SevenNet-l3i5 (machine-learned potential) gives Ag2YInSe4 in I-4 a lowest q = 0 optical phonon frequency ν_opt (minus sign if imaginary) of 28.87 cm⁻¹. MACE-MPA-0 (machine-learned potential) predicts that In2GaSbN4 in P3m1 has a lowest q = 0 optical phonon frequency ν_opt (minus sign if imaginary) of 40.41 cm⁻¹.